RPBE at r2SCAN's lattice gives the O–Si complex (O_i–Si_Hf) in monoclinic HfO2 (charge -2, at a 3-fold site of O, C1 symmetry) a mean separation of the defect's silicon atom from 4 neighbouring oxygen atoms of 1.674 Å and a mean separation of the defect's oxygen atom from 2 neighbouring hafnium atoms of 2.067 Å.